{"compound": "tetragonal Al2InN3", "space_group": "I4/mmm, tetragonal", "system": "using the Sc2InN3 cell parameters", "method": "DFT-PBEsol", "remark": "without LO-TO splitting", "highest Γ-point phonon frequency [cm^-1]": 595}
{"compound": "monoclinic Na2V2O5F2", "space_group": "C2/c, monoclinic", "method": "PBE+U", "volume [A^3/atom]": 18.8}